DFT results

Crystal  Space group  System  Method  Remark  Result
tetragonal Ta2FePtSn2  I-42d  free carriers (electrons)  r²SCAN+SOC  The undoped crystal's own electrons and holes change the coefficient by 10 μV/K or more up to 10¹⁸ per cm³ at 900 K, and the second set's often at heavier doping and lower temperature too. Those values hang on the gap, and on giving electrons and holes the same relaxation time. HSE06 gives these bands a gap of 1.33 eV  thermopower at room temperature for a doping level of 1e+18 cm⁻³ -477 μV K⁻¹; thermopower at room temperature for a doping level of 1e+19 cm⁻³ -282 μV K⁻¹; thermopower at room temperature for a doping level of 1e+20 cm⁻³ -113 μV K⁻¹; thermopower at room temperature for a doping level of 1e+21 cm⁻³ -33 μV K⁻¹
rhombohedral MgHfO3  R3c  -  r2SCAN meta-GGA  -  wavenumber of the most intense infrared band 408 1/cm; intensity of the strongest IR band 1116 km/mol; infrared intensity sum 4693 km/mol; frequency of the highest polar LO mode 745 1/cm